First-principles data

| Compound | System | Method | Remark | Result |
|---|---|---|---|---|
| 4H-SiC | substitutional Be on the Si site (BeSi), 4H polytype, charge 0, spin 1, on the hexagonal site of Si, about Cs symmetry, nucleus: C with 4 Si at 1.88 to 1.90 Å, 3.01 Å from the atom with the most spin, mean of 2 alike | r2SCAN on HSE06 geometries | in a test radical the isotropic part was over 25% off the all-electron value | isotropic ¹³C hyperfine coupling constant 6.14 MHz; dipolar ¹³C hyperfine coupling constant T (A∥ = a_iso + 2T) 2.61 MHz |
| cubic diamond (C) | Mg-N pair (MgC–NC), charge +1, spin 1, about C3v symmetry, nucleus: C with 4 C at 1.48 to 1.55 Å, 1.48 Å from the atom with the most spin, mean of 3 alike | hybrid DFT (HSE06) | - | isotropic ¹³C hyperfine coupling constant -7.86 MHz; dipolar ¹³C hyperfine coupling constant T (A∥ = a_iso + 2T) 1.00 MHz; site spin magnetisation (Voronoi-cell integration) 0.002 electrons; s-orbital spin population in the atom's PAW sphere -0.002 electrons; p-orbital spin population in the atom's PAW sphere -0.004 electrons |